Task: estimate the optB88-vdW//rev-vdW-DF2 result for the reaction CH4* → CH3* + H* on Al-terminated θ-CuAl2(001) precovered with 4.1 CH3 per nm² (slab cell with a surface area of 1.46 nm²) (remark: the same calculation in rev-vdW-DF2 missed its lab check on clean surfaces' barriers; the surface itself rearranges).
Answer: forward activation barrier from the adsorbed reactant 1.58 eV, reverse activation energy relative to the separately adsorbed products 1.44 eV, transition-state level on the energy profile, with the gas-phase reactant as zero 1.32 eV and difference in gas-referenced transition-state energy between the covered and clean surfaces (covered − clean) -0.01 eV